ZnInGaO4 (R3m, #160), Li_i, ordered model, charge +1, no free-carrier scattering, 1e20 defects/cm³ by r2SCAN + T-matrix and Boltzmann transport (remark: this method missed its lab check on dopants that give free carriers; the defect's scattering is probably a little low; the real, disordered material conducts heat much less well) -> mode-averaged phonon-defect scattering rate at 0.5 THz with only the interatomic force constants (IFCs) perturbed 0.016 ns⁻¹, mode-averaged phonon-defect scattering rate at 1 THz with only the interatomic force constants (IFCs) perturbed 0.27 ns⁻¹, mode-averaged phonon-defect scattering rate at 1.5 THz with only the interatomic force constants (IFCs) perturbed 1.7 ns⁻¹
bare Re(0001) surface, ordered monolayer of the carboxylic acid C7H6O2 (R-COOH → RCOO* + ½ H2, R = phenyl), 4.36 molecules per nm², 2 per cell by BEEF-vdW on rev-vdW-DF2 geometries (remark: not checked against measurements; a ring has leant over, and binds through its carbons) -> energy of reaction per attached molecule starting from the unfunctionalised substrate and the gas (negative if downhill) -0.91 eV
incoming Zn atom adsorbed on Ru(0001) with 15.7 Zn per nm² already on the surface, 1.59 nm² cell by r2SCAN+rVV10//rev-vdW-DF2 (remark: the same calculation in rev-vdW-DF2 missed its lab check on clean surfaces) -> adsorption energy E_ads (negative = bound) -0.95 eV
transition state for the gas-phase ligand-exchange reaction RhCl3 + GeH4 → RhHCl2 + GeH3Cl, triplet path by ωB97X-D3(BJ) -> magnitude of the imaginary wavenumber 115 1/cm, length of the additional Rh-Ge bond between the two reactants 2.64 angstrom, order of the additional rhodium-germanium bond between the two reacting species from Mayer analysis 0.40, sum of Hirshfeld atomic charges Σq over the fragment from reactant 1 -0.22 e, total spin population on the atoms of the first reactant 2.03